Calculated properties

TaCl₅ on unpassivated InP(110), intact molecule, surface coverage 0.68 nm^-2; HSE06-D3//r²SCAN+rVV10 (remark: the same calculation in r2SCAN+rVV10 missed its lab check); adsorption energy (negative if bound) -2.12 eV
SiH₃(NiPr₂)(ads) on surface-fluorinated α-phase Al₂O₃(0001) with 15.3 bridging F per 100 Å², intact molecule, surface coverage 0.73 nm^-2; HSE06-D3//r²SCAN+rVV10 (remark: not checked against measurements); adsorption energy (negative if bound) -0.54 eV
surface-bound CH₃NH₂ on aluminum-terminated θ-CuAl₂(001); optB88-vdW//rev-vdW-DF2 (remark: the same calculation in rev-vdW-DF2 missed its lab check); adsorption energy (negative if bound) -1.14 eV; formation energy (against CH4(g), NH3(g) and H2(g)) -0.11 eV
acetylacetone (enol) adsorbed on bare NiSi(010), in the setting Pnma, whose b is the shortest axis, coverage 0.89 per nm², intact; rev-vdW-DF2 (remark: not checked against measurements; may include a relaxation of the slab itself; the thin slab distorts; the surface is metastable, as it has a lower form); adsorption energy (negative if bound) -2.06 eV